DFT results

When Tc at the Ti position in rutile TiO2 (charge -1, spin 1, about D2h symmetry, nucleus: Tc with 6 O at 2.00 to 2.05 Å, part of the defect and with the most spin) is calculated with r2SCAN on HSE06 geometries, the site spin magnetisation (Voronoi-cell integration) is 1.661 electrons.
We ran DD-PBE0 on HSE06 geometries on Si at the Al position next to Zr at the Al position in corundum (Al2O3) (charge +1, spin 1/2, about C1 symmetry, nucleus: Al with 6 O at 1.84 to 1.98 Å, 3.66 Å from the atom with the most spin) (remark: this charge is never the stable one) and found that its site spin magnetisation (Voronoi-cell integration) is 0.002 electrons.
We ran PBEsol on HSE06 geometries on Fe at the Hf position in zircon-type HfSiO4 (charge +1, spin 7/2, about C1 symmetry, nucleus: Hf with 8 O at 2.06 to 2.30 Å, 3.84 Å from the atom with the most spin) (remark: not a gapped ground state in this method) and found that its site spin magnetisation (Voronoi-cell integration) is -0.006 electrons.
We ran PBEsol on HSE06 geometries on Hf at the In position next to Mg at the In position in bixbyite In2O3 (charge +1, spin 1/2, on the In site with 6 O at a mean 2.18 Å and the In site with 6 O at a mean 2.19 Å, about C1 symmetry, nucleus: Hf with 6 O at 2.04 to 2.18 Å, part of the defect, 4.98 Å from the atom with the most spin) and found that its site spin magnetisation (Voronoi-cell integration) is 0.000 electrons.
When Y at the La position next to Y at the La position in hexagonal La2O3 (charge -1, spin 1/2, about C1 symmetry, nucleus: La with 7 O at 2.31 to 2.74 Å, 3.97 Å from the atom with the most spin) is calculated with PBEsol on HSE06 geometries (remark: the defect's images may have set the spin's place), the site spin magnetisation (Voronoi-cell integration) is 0.009 electrons.
We ran PBEsol on HSE06 geometries on Sn at the Ga position next to an As monovacancy in zinc blende GaAs (charge +1, spin 1/2, about Cs symmetry, nucleus: Ga with 4 As at 2.45 to 2.47 Å, 4.15 Å from the atom with the most spin) (remark: this charge is never the stable one) and found that its site spin magnetisation (Voronoi-cell integration) is 0.026 electrons.
When Mg at the Si position next to Sc at the Si position in 4H-SiC (P6_3mc) (4H polytype, charge 0, spin 3/2, on the hexagonal site of Si and the quasi-cubic site of Si, about Cs symmetry, nucleus: Si with 4 C at 1.85 to 1.89 Å, 3.49 Å from the atom with the most spin, mean of 2 alike) is calculated with PBEsol on HSE06 geometries (remark: the ground state is unsure), the site spin magnetisation (Voronoi-cell integration) is 0.008 electrons.
We ran DD-PBE0 on HSE06 geometries on Rh at the Si position in beta-Si3N4 (P6_3/m) (charge -1, spin 1, about C1 symmetry, nucleus: Si with 4 N at 1.66 to 1.75 Å, 3.11 Å from the atom with the most spin) and found that its site spin magnetisation (Voronoi-cell integration) is 0.015 electrons.